Calculated properties

Compound, Symmetry, Case, Method, Result
Ti3C2Ge, P63/mmc, "+1.6% biaxial strain in the (0001) plane, other dimensions held", GGA-PBEsol, density of states within about 0.4 eV of the Fermi energy 0.324 states/eV per atom; E(ε) − E(0) 8.741 meV atom⁻¹; average in-plane stress (tensile positive) 7.112 GPa
Cu3CdZn2S6, P3m1, -, HSE06, density of states within about 0.4 eV of the Fermi energy 0.379 states/eV per atom
LaRuGeSi2, Fmm2, -, r²SCAN, density of states within about 0.4 eV of the Fermi energy 0.363 states/eV per atom
Nb3WS8, C2/m, -, GFN1-xTB (tight binding), density of states within about 0.4 eV of the Fermi energy 0.818 states/eV per atom